Formula	Case	Method	Remark	Ruthenium 3d5/2 core-electron binding energy shift (ΔCEBE) from the same level in the substrate [eV]	Initial-state term of ΔEB(Ru 3d5/2) relative to the substrate line [eV]	Ru 3d5/2 XPS shift due to final-state effects, measured from the substrate's own peak [eV]
bare RuAl(110)	surface Ru atom (bonded to 6 Al and 4 Ru, and to Cl of the adsorbate; 0.1 Å above the adsorbate-free surface's top heavy atom; one of 2 alike) beside reacted AlCl3 (split into AlCl2 (on Ru) and Cl (on Al and Ru)), coverage 1.00 per nm²	r2SCAN ΔSCF on r2SCAN+rVV10 geometries	its lab check passed, but had no case like this; other products may be lower	-0.04	0.10	-0.14